First-principles data

Within r2SCAN+U, ilmenite-type MnGeO3 (calculated at 300 K) is found to have a lattice thermal conductivity (kL) of 11 W/mK, an isotopically pure lattice thermal conductivity of 11 W/mK, a lattice thermal conductivity at a grain size of 100 nm of 6.5 W/mK, a lattice component of thermal diffusivity of 3.6 mm²/s, a CV per unit volume of 2.95 MJ/(m³ K) and a heat-capacity-weighted anharmonic phonon linewidth as a percentage of frequency of 1.8.
Within DFT (r2SCAN), Ba2Cu2O5 (space group Pna21) is found to have a maximum thickness-shear electromechanical coupling coefficient k² of 0.3 %, a largest effective e31 of a substrate-clamped film of 0.14 C/m² and a (e31,f²/ε)_max of 0.21 GPa.